BaIn8 [I4/mmm] was studied in DFT-r2SCAN (remark: metallic, and in good metals electrons carry most of the heat), where its K/μ equals 3.28, its P-wave velocity V_P equals 2.67 km/s, its shear wave velocity equals 1.24 km/s, its average sound velocity equals 1.40 km/s, its θ_D equals 136 K and its theoretical minimum κ_L equals 0.31 W/m·K.

Within DFT-r2SCAN, cesium neptunate [I4/mmm] is found to have a K/μ of 1.89, a P-wave velocity V_P of 3.42 km/s, a shear wave velocity of 1.91 km/s, an average sound velocity of 2.13 km/s, a θ_D of 231 K and a theoretical minimum κ_L of 0.54 W/m·K.

Within DFT-r2SCAN, TiTaMoCo [F-43m] (remark: metallic, and in good metals electrons carry most of the heat) is found to have a K/μ of 2.02, a P-wave velocity V_P of 5.54 km/s, a shear wave velocity of 3.02 km/s, an average sound velocity of 3.37 km/s, a θ_D of 408 K and a theoretical minimum κ_L of 1.1 W/m·K.

copper aluminum ditelluride [Pm] was studied in r2SCAN+rVV10, where its K/μ equals 2.78, its P-wave velocity V_P equals 2.55 km/s, its shear wave velocity equals 1.26 km/s, its average sound velocity equals 1.41 km/s, its θ_D equals 141 K and its theoretical minimum κ_L equals 0.32 W/m·K. Experimentally, CuAlTe2 (chalcopyrite, I-42d) has a Debye temperature of 303 K.

Within r2SCAN+rVV10, WMoTe2S2 [P-6m2] is found to have a K/μ of 1.44, a P-wave velocity V_P of 3.55 km/s, a shear wave velocity of 2.13 km/s, an average sound velocity of 2.36 km/s, a θ_D of 252 K and a theoretical minimum κ_L of 0.56 W/m·K.

Within r2SCAN+rVV10, Ba3Zr2S6 [R-3c] (remark: metallic, and in good metals electrons carry most of the heat) is found to have a K/μ of 1.75, a P-wave velocity V_P of 4.78 km/s, a shear wave velocity of 2.72 km/s, an average sound velocity of 3.03 km/s, a θ_D of 306 K and a theoretical minimum κ_L of 0.66 W/m·K.

Within DFT-r2SCAN, Na4UO5 [I4/m] is found to have a K/μ of 1.44, a P-wave velocity V_P of 4.60 km/s, a shear wave velocity of 2.76 km/s, an average sound velocity of 3.05 km/s, a θ_D of 387 K and a theoretical minimum κ_L of 1.0 W/m·K.

ScRh6SiAs3 [P-6m2] was studied in DFT-r2SCAN (remark: metallic, and in good metals electrons carry most of the heat), where its K/μ equals 2.98, its P-wave velocity V_P equals 5.69 km/s, its shear wave velocity equals 2.74 km/s, its average sound velocity equals 3.08 km/s, its θ_D equals 373 K and its theoretical minimum κ_L equals 1.0 W/m·K.

Within DFT-r2SCAN, Y5Ag4Au [P4/mmm] (remark: metallic, and in good metals electrons carry most of the heat) is found to have a K/μ of 2.45, a P-wave velocity V_P of 3.96 km/s, a shear wave velocity of 2.03 km/s, an average sound velocity of 2.28 km/s, a θ_D of 236 K and a theoretical minimum κ_L of 0.54 W/m·K.

Within DFT-r2SCAN, cubic double perovskite strontium zinc tungstate is found to have a K/μ of 2.09, a P-wave velocity V_P of 6.04 km/s, a shear wave velocity of 3.27 km/s, an average sound velocity of 3.64 km/s, a θ_D of 467 K and a theoretical minimum κ_L of 1.3 W/m·K.

Within r2SCAN+rVV10, C4H8Br2CdO4Pb2 [P-1] is found to have a K/μ of 2.37, a P-wave velocity V_P of 2.56 km/s, a shear wave velocity of 1.33 km/s, an average sound velocity of 1.49 km/s, a θ_D of 186 K and a theoretical minimum κ_L of 0.51 W/m·K.

Within DFT-r2SCAN, cubic TiS2 [Fd-3m] is found to have a K/μ of 1.57, a P-wave velocity V_P of 5.62 km/s, a shear wave velocity of 3.30 km/s, an average sound velocity of 3.66 km/s, a θ_D of 403 K and a theoretical minimum κ_L of 0.93 W/m·K. Experiment gives TiS2 (P-3m1) a Debye temperature of 234 K (calorimetric, from T^3 term below 7 K, low-temperature heat capacity).

Within DFT-r2SCAN, FeSi4As4 [P1] is found to have a K/μ of 1.22, a P-wave velocity V_P of 6.57 km/s, a shear wave velocity of 4.11 km/s, an average sound velocity of 4.53 km/s, a θ_D of 515 K and a theoretical minimum κ_L of 1.2 W/m·K.

Within DFT-r2SCAN, YNiPd2Ga4 [R-3m] (remark: metallic, and in good metals electrons carry most of the heat) is found to have a K/μ of 3.30, a P-wave velocity V_P of 4.47 km/s, a shear wave velocity of 2.08 km/s, an average sound velocity of 2.34 km/s, a θ_D of 274 K and a theoretical minimum κ_L of 0.74 W/m·K.

Y2AgCuO4 [P-6m2] was studied in DFT-r2SCAN, where its K/μ equals 3.69, its P-wave velocity V_P equals 5.53 km/s, its shear wave velocity equals 2.47 km/s, its average sound velocity equals 2.78 km/s, its θ_D equals 330 K and its theoretical minimum κ_L equals 0.92 W/m·K.

CeZnSn [P63/mmc] was studied in DFT-r2SCAN (remark: metallic, and in good metals electrons carry most of the heat), where its K/μ equals 1.36, its P-wave velocity V_P equals 4.18 km/s, its shear wave velocity equals 2.54 km/s, its average sound velocity equals 2.81 km/s, its θ_D equals 284 K and its theoretical minimum κ_L equals 0.59 W/m·K.

KCu2VS4 [Ama2] was studied in DFT-r2SCAN, where its K/μ equals 2.16, its P-wave velocity V_P equals 3.62 km/s, its shear wave velocity equals 1.94 km/s, its average sound velocity equals 2.16 km/s, its θ_D equals 229 K and its theoretical minimum κ_L equals 0.53 W/m·K.

ErIrGa [Pnma] was studied in DFT-r2SCAN (remark: metallic, and in good metals electrons carry most of the heat), where its K/μ equals 3.71, its P-wave velocity V_P equals 3.84 km/s, its shear wave velocity equals 1.71 km/s, its average sound velocity equals 1.93 km/s, its θ_D equals 217 K and its theoretical minimum κ_L equals 0.58 W/m·K.

Ba2Zn4In3Ge [P-4m2] was studied in DFT-r2SCAN (remark: metallic, and in good metals electrons carry most of the heat), where its K/μ equals 2.49, its P-wave velocity V_P equals 3.38 km/s, its shear wave velocity equals 1.73 km/s, its average sound velocity equals 1.94 km/s, its θ_D equals 198 K and its theoretical minimum κ_L equals 0.45 W/m·K.

Pd3CuGa [Cmcm] was studied in DFT-r2SCAN (remark: metallic, and in good metals electrons carry most of the heat), where its K/μ equals 3.34, its P-wave velocity V_P equals 4.75 km/s, its shear wave velocity equals 2.19 km/s, its average sound velocity equals 2.47 km/s, its θ_D equals 306 K and its theoretical minimum κ_L equals 0.88 W/m·K.

Within r2SCAN+rVV10, SrRhGe [P4/nmm] (remark: metallic, and in good metals electrons carry most of the heat) is found to have a K/μ of 1.24, a P-wave velocity V_P of 3.57 km/s, a shear wave velocity of 2.23 km/s, an average sound velocity of 2.46 km/s, a θ_D of 251 K and a theoretical minimum κ_L of 0.53 W/m·K.

FePd3Pt4 [I4/mmm] was studied in DFT-r2SCAN (remark: metallic, and in good metals electrons carry most of the heat), where its K/μ equals 2.70, its P-wave velocity V_P equals 4.56 km/s, its shear wave velocity equals 2.27 km/s, its average sound velocity equals 2.55 km/s, its θ_D equals 308 K and its theoretical minimum κ_L equals 0.84 W/m·K.

NbSeBr3 [P2/c] was studied in r2SCAN+rVV10, where its K/μ equals 2.78, its P-wave velocity V_P equals 2.30 km/s, its shear wave velocity equals 1.13 km/s, its average sound velocity equals 1.27 km/s, its θ_D equals 124 K and its theoretical minimum κ_L equals 0.27 W/m·K.

Within DFT-r2SCAN, Y4Zr3O12 [P-1] is found to have a K/μ of 2.19, a P-wave velocity V_P of 7.10 km/s, a shear wave velocity of 3.78 km/s, an average sound velocity of 4.23 km/s, a θ_D of 533 K and a theoretical minimum κ_L of 1.5 W/m·K.

Within DFT-r2SCAN, Ta2RhIrSn2 [Pm] is found to have a K/μ of 2.37, a P-wave velocity V_P of 4.84 km/s, a shear wave velocity of 2.51 km/s, an average sound velocity of 2.81 km/s, a θ_D of 311 K and a theoretical minimum κ_L of 0.75 W/m·K.

Within r2SCAN+rVV10, Zr6CI12 [R-3] is found to have a K/μ of 1.29, a P-wave velocity V_P of 2.75 km/s, a shear wave velocity of 1.70 km/s, an average sound velocity of 1.87 km/s, a θ_D of 175 K and a theoretical minimum κ_L of 0.34 W/m·K.

Within DFT-r2SCAN, HfZr [Pmma] (remark: metallic, and in good metals electrons carry most of the heat) is found to have a K/μ of 2.00, a P-wave velocity V_P of 4.19 km/s, a shear wave velocity of 2.30 km/s, an average sound velocity of 2.56 km/s, a θ_D of 268 K and a theoretical minimum κ_L of 0.61 W/m·K.

Within DFT-r2SCAN, Ba2ZnSi2O7 [C2/c] is found to have a K/μ of 2.33, a P-wave velocity V_P of 5.31 km/s, a shear wave velocity of 2.77 km/s, an average sound velocity of 3.10 km/s, a θ_D of 376 K and a theoretical minimum κ_L of 1.0 W/m·K.

Within r2SCAN+rVV10, C6H6CuN2O4 [C2/c] is found to have a K/μ of 2.37, a P-wave velocity V_P of 4.44 km/s, a shear wave velocity of 2.31 km/s, an average sound velocity of 2.58 km/s, a θ_D of 361 K and a theoretical minimum κ_L of 1.1 W/m·K.

Within DFT-r2SCAN, Cu3SnSe2S2 [C2] (remark: metallic, and in good metals electrons carry most of the heat) is found to have a K/μ of 2.82, a P-wave velocity V_P of 4.52 km/s, a shear wave velocity of 2.22 km/s, an average sound velocity of 2.49 km/s, a θ_D of 270 K and a theoretical minimum κ_L of 0.66 W/m·K.

Within r2SCAN+U, HfVO4 [C2/m] is found to have a K/μ of 2.87, a P-wave velocity V_P of 5.97 km/s, a shear wave velocity of 2.91 km/s, an average sound velocity of 3.27 km/s, a θ_D of 415 K and a theoretical minimum κ_L of 1.2 W/m·K.

Cu2MgAlTe4 [I-42m] was studied in r2SCAN+rVV10 (remark: metallic, and in good metals electrons carry most of the heat), where its K/μ equals 4.15, its P-wave velocity V_P equals 3.69 km/s, its shear wave velocity equals 1.58 km/s, its average sound velocity equals 1.78 km/s, its θ_D equals 175 K and its theoretical minimum κ_L equals 0.41 W/m·K.